Compound & Space group & Case & Functional & Remark & Result \\
\hline
(11-20) ZrMoN$_2$ surface & P-6m2 & 6.0 Å film & GGA-PBEsol & - & density of states within about 0.2 eV of the Fermi energy 0.922 states/eV per atom \\
SrCu$_2$Sb$_2$ & P4/nmm & - & PBEsol+D3(BJ) & - & density of states within about 0.2 eV of the Fermi energy 0.325 states/eV per atom \\
nickel arsenide & - & (10-10) thin film, about 9 Å thick & GGA-PBEsol & - & density of states within about 0.2 eV of the Fermi energy 0.684 states/eV per atom \\
(0001) hcp copper surface & - & 14.9 Å film & rSCAN & - & density of states within about 0.2 eV of the Fermi energy 0.333 states/eV per atom \\
(001) beta-nickel hydride surface & - & 11.2 Å film & PW91 & doubtful & density of states within about 0.2 eV of the Fermi energy 0.488 states/eV per atom \\
TiWN$_2$ & P-6m2 & - & GGA-PBE & - & density of states within about 0.2 eV of the Fermi energy 0.215 states/eV per atom; ⟨v$_F$⟩ 2.443 10⁵ m/s \\
TiNiS$_2$ & Imm2 & - & r²SCAN & doubtful & density of states within about 0.2 eV of the Fermi energy 0.298 states/eV per atom \\
TaNbCN & R-3m & (11-20) surface, 4.7 Å film & r²SCAN & - & density of states within about 0.2 eV of the Fermi energy 0.579 states/eV per atom \\
HfN & P63/mmc & (10-10) surface, 10.8 Å film & GGA-PBEsol & - & density of states within about 0.2 eV of the Fermi energy 0.375 states/eV per atom \\
PtSeTe & P3m1 & sheet, 2 layers & rev-vdW-DF2 & - & density of states within about 0.2 eV of the Fermi energy 0.329 states/eV per atom \\
(110) TaRu$_2$Al surface & P4/mmm & 4.4 Å film & GGA-PBEsol & - & density of states within about 0.2 eV of the Fermi energy 0.916 states/eV per atom \\
(11-20) TaSiC$_2$ surface & R3m & 4.8 Å film & DFT-LDA & - & density of states within about 0.2 eV of the Fermi energy 0.317 states/eV per atom \\
PtZnAl$_4$ & - & (100) thin film, about 9 Å thick & DFT-LDA & - & density of states within about 0.2 eV of the Fermi energy 0.407 states/eV per atom \\
ferrous sulfide & P4/nmm & - & DFT-LDA & - & density of states within about 0.2 eV of the Fermi energy 0.531 states/eV per atom; ⟨v$_F$⟩ 3.213 10⁵ m/s \\
Ta$_3$NbS$_8$ & P-3m1 & atomically thin sheet, 3 layers & optB88-vdW & doubtful & density of states within about 0.2 eV of the Fermi energy 0.511 states/eV per atom \\
(110) fcc titanium surface & - & 14.3 Å film & GGA-PBE & - & density of states within about 0.2 eV of the Fermi energy 1.573 states/eV per atom \\
(10-10) HfTi$_2$N$_3$ surface & P-3m1 & 10.6 Å film & r2SCAN+SOC & - & density of states within about 0.2 eV of the Fermi energy 0.426 states/eV per atom \\
Al$_2$Pd$_3$ & I4/mmm & - & r²SCAN & - & density of states within about 0.2 eV of the Fermi energy 0.313 states/eV per atom \\
(110) KHg$_2$ surface & Imma & 4.5 Å film & revPBE & doubtful & density of states within about 0.2 eV of the Fermi energy 0.288 states/eV per atom \\
AgO & P42/mmc & (101) surface, 11.1 Å film & GGA-PBEsol & - & density of states within about 0.2 eV of the Fermi energy 0.497 states/eV per atom \\
(100) YFe$_2$Si$_2$ surface & I4/mmm & 5.9 Å film & GGA-PBE & doubtful & density of states within about 0.2 eV of the Fermi energy 1.206 states/eV per atom \\
C16 Zr2Ni & I4/mcm & - & DFT-LDA & - & density of states within about 0.2 eV of the Fermi energy 1.061 states/eV per atom \\
HfNb2 & P-3m1 & - & r2SCAN+rVV10 & - & density of states within about 0.2 eV of the Fermi energy 1.425 states/eV per atom \\
AlB2N2P & Imm2 & (100) surface, 3.8 Å film & PBE+D3 & - & density of states within about 0.2 eV of the Fermi energy 0.386 states/eV per atom \\